gaseous SnH2(OH)2⁻, doublet, anion of: dihydridodihydroxotin; ωB97X-D3(BJ); zero-point energy 1.015 eV; lowest harmonic wavenumber 109 cm-1; highest harmonic wavenumber 3873 cm-1
gaseous Sn(SiH3)4⁺, doublet, cation of: tetrakis(silyl)tin; ωB97X-D3(BJ); zero-point energy 2.735 eV
gaseous MoH2Cl4⁻, doublet, rearranged, anion of: tetrachlorodihydridomolybdenum; ωB97X-D3(BJ); zero-point energy 0.574 eV; lowest harmonic wavenumber 31 cm-1; highest harmonic wavenumber 3131 cm-1
gaseous S(OH)(OEt)⁻, doublet, rearranged, anion of: ethoxo(hydroxo)sulfur; ωB97X-D3(BJ); zero-point energy 2.285 eV
gaseous AsH2(NEtMe)⁻, doublet, anion of: (ethylmethylamino)arsine; ωB97X-D3(BJ) (remark: the ion is at best metastable); zero-point energy 3.309 eV
gaseous SiCl2(C2H4)⁺, doublet, cation of: dichloro(ethylene)silicon; ωB97X-D3(BJ); zero-point energy 1.563 eV
gaseous SbCl2(OEt)⁻, doublet, anion of: dichloro(ethoxo)antimony; ωB97X-D3(BJ); zero-point energy 1.950 eV
gaseous GeF2(OH), name: difluoro(hydroxo)germanium; ωB97X-D3(BJ); zero-point energy 0.483 eV; lowest harmonic wavenumber 158 cm-1; highest harmonic wavenumber 3868 cm-1
gaseous GeF4(NMe3)⁺, doublet, in loosely held pieces, cation of: tetrafluoro(trimethylamine)germanium; ωB97X-D3(BJ); zero-point energy 3.539 eV
gaseous SbEt⁺, doublet, cation of: ethylantimony; ωB97X-D3(BJ); zero-point energy 1.716 eV; highest harmonic wavenumber 3160 cm-1
gaseous PF3, name: phosphorus trifluoride; ωB97X-D3(BJ); zero-point energy 0.236 eV
gaseous TiCl3Br⁻, doublet, anion of: bromotrichlorotitanium; ωB97X-D3(BJ); zero-point energy 0.119 eV; lowest harmonic wavenumber 40 cm-1; highest harmonic wavenumber 431 cm-1